Simulation summary

glassy C$_{0.52}$B$_{0.27}$Si$_{0.21}$ (ρ = 2.628 g/cm³) by DFT-r2SCAN (remark: a learned potential made the glass) -> static dielectric constant 13.3
amorphous Hf56Y34Ta10 oxide by DFT-r2SCAN (remark: a learned potential made the glass) -> static dielectric constant 21.6